With harmonic transition-state theory on r²SCAN+rVV10//rev-vdW-DF2, we obtain for the elementary step MoOI2* + * → MoOI* + I* on Mo(111) (remark: the same calculation in rev-vdW-DF2 missed its lab check on barriers; a bond is so stretched that an adsorbate may be little more than its pieces) a log10 of the forward rate coefficient in s⁻¹ at 200 °C of 10.3, a log10 of the forward rate coefficient in s⁻¹ at 300 °C of 10.7 and a log10 of the forward rate coefficient in s⁻¹ at 400 °C of 11.0.
Calculations on the elementary step Ru(OH)* + * → RuO* + H* on Ru(10-15) with harmonic transition-state theory on RPBE//rev-vdW-DF2 yield a log10 of the forward rate coefficient in s⁻¹ at 200 °C of 5.6, a log10 of the forward rate coefficient in s⁻¹ at 300 °C of 6.9, a log10 of the forward rate coefficient in s⁻¹ at 400 °C of 7.9 and a log₁₀(k_−1/s⁻¹), reverse step, per site with θ = 1 for each reacting adsorbate, T = 300 °C of 2.2.
With harmonic transition-state theory on RPBE//rev-vdW-DF2, we obtain for (CH3)2NNH2* dissociation into N(CH3)2* and NH2* on N-precovered Rh(111) (6.0 N/nm²) (simulation cell of 1.01 nm² in the surface plane) (remark: the layer has a lower arrangement that the search missed; the layer rearranges into a higher form than its reference, and a lower one may exist) a log10 of the forward rate coefficient in s⁻¹ at 200 °C of 6.7, a log10 of the forward rate coefficient in s⁻¹ at 300 °C of 8.0, a log10 of the forward rate coefficient in s⁻¹ at 400 °C of 9.0 and a log₁₀(k_−1/s⁻¹), reverse step, per site with θ = 1 for each reacting adsorbate, T = 300 °C of 5.1.
Calculations on SiHCl3* → SiHCl2* + Cl* on the Mo/Si-terminated (110) surface of tetragonal MoSi2 with harmonic transition-state theory on rev-vdW-DF2 (remark: this method missed its lab check on barriers) yield a log10 of the forward rate coefficient in s⁻¹ at 200 °C of 10.8, a log10 of the forward rate coefficient in s⁻¹ at 300 °C of 11.1, a log10 of the forward rate coefficient in s⁻¹ at 400 °C of 11.4, a log₁₀(k_−1/s⁻¹), reverse step, per site with θ = 1 for each reacting adsorbate, T = 300 °C of 8.8 and a log10 of the fraction of gas-phase collisions with the surface that lead to reaction at 300 °C of 0.0.
Calculations on the reaction CH2N* → HCN* + H* on Ir(111) with harmonic transition-state theory on RPBE//rev-vdW-DF2 (remark: the saddle is mainly another motion than the bond's breaking) yield a log10 of the forward rate coefficient in s⁻¹ at 200 °C of 3.2, a log10 of the forward rate coefficient in s⁻¹ at 300 °C of 4.9, a log10 of the forward rate coefficient in s⁻¹ at 400 °C of 6.1 and a log₁₀(k_−1/s⁻¹), reverse step, per site with θ = 1 for each reacting adsorbate, T = 300 °C of 5.6.